{"formula": "YPdRuO5", "sg": "C2/m", "xc": "r²SCAN", "formation energy [eV/atom]": -1.55}